compound; symmetry; case; method; remark; result
Se4I4BrCl3; P1; -; r2SCAN+D3(BJ); doubtful; electron effective mass 0.51 m_0
cubic CsPbF3; Pm-3m; -; HSE06; -; calculated band gap Eg 3.81 eV
AlAsSiSe; P3m1; +2% uniaxial strain along [11-20], other dimensions held; HSE06+D3; -; "calculated smallest valence-to-conduction band gap at the same k-point 2.150 eV; energy relative to the unstrained structure 3.535 meV/atom; uniaxial stress σ (positive in tension) 2.292 GPa"
orthorhombic LaLi4In; Cmmm; -; PBEsol; -; atomic volume 21.8 Å3/atom
tetragonal CaCuO2; P4/mmm; -; HSE06; -; atomic volume 11.7 Å3/atom
tetragonal LaScCu2O2Te2; P4mm; -; HSE06; -; frequency of the lowest Γ-point optical mode (negative values denote imaginary frequencies) 37.01 cm^-1
orthorhombic ReTiB2; Amm2; -; HSEsol; -; frequency of the lowest Γ-point optical mode (negative values denote imaginary frequencies) 208.7 cm^-1
LaHf2CoIr; Cmcm; -; r2SCAN; without LO-TO splitting; highest Γ-point phonon frequency 210 cm^-1